We ran r2SCAN+rVV10 on trimethyl(pyrrolidino)silane adsorbed on Ru(0001), with a full layer of H in fcc hollows (coverage 0.99 per nm², intact) and found that its closest nonbonded contact between adsorbate H and surface Ru is 2.84 Å, its largest change in Si-N bond length on adsorption is 0.022 Å and its largest change in C-N bond length on adsorption is 0.010 Å.